Simulation summary

bare cubic TaN(100), distorted, surface Ta atom (bonded to 5 N, and to O of the adsorbate; 0.7 Å below the adsorbate-free surface's top heavy atom) beside intact adsorbed H2O, coverage 0.65 per nm² by r2SCAN ΔSCF on r2SCAN+rVV10 geometries (remark: its lab check passed, but had no case like this; the thin slab distorts; the surface is metastable, as it has a lower form; the slab is probably too thin, so it may be 0.4 eV off; its calibration, in a metal, may not carry over; at best metastable, as a reacted form is lower) → core-level Ta 4f7/2 binding energy (from the Fermi level, calibrated to one measured line) 23.92 eV